Computed values

At the DFT-HSE06 level, hexagonal NiO3Sr (P6_3/mmc) (ε = +3% along [1-100], all other strain components zero) shows an average nearest-neighbor distance of 2.019 angstrom, a min. Sr–1NN distance of 2.697 angstrom and a longest Sr–neighbour distance in the first coordination sphere of 2.967 angstrom.
At the DFT-PBEsol level, the Gd-Ag-In compound GdAg2In (Fm-3m) (strained +4.5% in shear between [110] and [001]) shows an average nearest-neighbor distance of 2.917 angstrom, a min. Gd–1NN distance of 2.966 angstrom and a longest Gd–neighbour distance in the first coordination sphere of 3.020 angstrom.
According to DFT-r2SCAN, SrCd2As2 (P-3m1) (+1.6% uniaxial strain along [0001], other dimensions held) has an average nearest-neighbor distance of 2.829 angstrom, a min. Sr–1NN distance of 3.217 angstrom and a longest Sr–neighbour distance in the first coordination sphere of 3.217 angstrom.
According to r2SCAN+D3(BJ), laitakarite (Bi4Se3) (ε = +2.4% along [11-20], all other strain components zero) has an average nearest-neighbor distance of 2.948 angstrom, a min. Bi–1NN distance of 2.884 angstrom and a longest Bi–neighbour distance in the first coordination sphere of 3.108 angstrom.